Calculated properties

compound  symmetry  system  theory  result  lab value
MoC  Cmcm  -  HSE  density of states within about 0.2 eV of the Fermi energy 0.382 states/eV per atom; average electron speed at the Fermi level 7.337 10⁵ m/s  -
Pb$_{4}$GeSn$_{3}$  Cmm2, orthorhombic  +1.2% uniaxial strain parallel to [001]  mBEEF  density of states within about 0.2 eV of the Fermi energy 0.190 states/eV per atom  -
antiperovskite La$_{3}$InO  Pm$\bar{3}$m, cubic  -  HSE  density of states within about 0.2 eV of the Fermi energy 0.345 states/eV per atom  -
MnCo  Pm-3m  -  v2-sregTM  density of states within about 0.2 eV of the Fermi energy 0.789 states/eV per atom; average electron speed at the Fermi level 3.492 10⁵ m/s; spin polarization near E$_{F}$ 85.19 %; max. atomic spin moment m$_{s}$ 2.887 μB  -
TiIr$_{2}$Ga  I4/mmm, tetragonal  -  r²SCAN+SOC  density of states within about 0.2 eV of the Fermi energy 0.253 states/eV per atom; average electron speed at the Fermi level 7.306 10⁵ m/s  -
MoRu$_{3}$  Pmmn, orthorhombic  -  MS-PBEl  density of states within about 0.2 eV of the Fermi energy 0.948 states/eV per atom  -
Pd$_{4}$Ge  Cmmm, orthorhombic  -  LDA  density of states within about 0.2 eV of the Fermi energy 0.460 states/eV per atom  -
Y$_{2}$ZnCo$_{3}$  R$\bar{3}$m, rhombohedral  -  PBEsol+SOC  density of states within about 0.2 eV of the Fermi energy 1.211 states/eV per atom; max. atomic spin moment m$_{s}$ 0.613 μB; maximum magnitude of the site-projected orbital moment 0.064 μB  -
TiSnTe$_{4}$  P3m1, trigonal  -  rVV10  density of states within about 0.2 eV of the Fermi energy 0.668 states/eV per atom  -
Mn$_{3}$Si  Pm$\bar{3}$n, cubic  in the Mo$_{3}$Si lattice  TM  density of states within about 0.2 eV of the Fermi energy 1.094 states/eV per atom; spin polarization near E$_{F}$ -36.41 %; max. atomic spin moment m$_{s}$ 3.277 μB  unstrained Mn3Si (Heusler type, Fm-3m): ordered moment = 0.2 μB (for Mn, Mn II site, approximate)
Ni$_{2}$AuCu  P4/mmm, tetragonal  -  r²SCAN-L  density of states within about 0.2 eV of the Fermi energy 1.000 states/eV per atom; average electron speed at the Fermi level 3.114 10⁵ m/s; spin polarization near E$_{F}$ -62.99 %; max. atomic spin moment m$_{s}$ 0.417 μB  -
Hf$_{3}$Te$_{5}$Se  R3, rhombohedral  in the Ti$_{3}$Te$_{5}$Se lattice  rMS-RPBEl  density of states within about 0.2 eV of the Fermi energy 0.314 states/eV per atom  -